Calculated properties

The reaction Ga(acac)2* + F* → Ga vacancy + GaF(acac)2(g) at a top Ga atom (originally bonded to 3 F and 2 O) on surface-fluorinated β-Ga2O3(010), 11.6 F nm⁻² (1.37 nm² cell) was studied in r2SCAN+rVV10 (remark: not checked against measurements; a state may be metastable; the surface is metastable, as it has a lower form), where its desorption energy of the etch product equals 5.15 eV. Sb substituting for Si in beta-silicon nitride (in the growth that favours it most, with chemical potentials relative to the elements of 0 eV for Sb and -1.6 eV for Si) was studied in r2SCAN with HSE06 band edges (remark: not converged with the cell's size; an unsure finite-size correction; not checked against measurements), where its formation energy with Fermi level at valence band top (charge -3) equals 18.36 eV, its formation energy with Fermi level at valence band top (charge -4) equals 24.42 eV and its formation energy with Fermi level at valence band top (charge -5) equals 30.27 eV.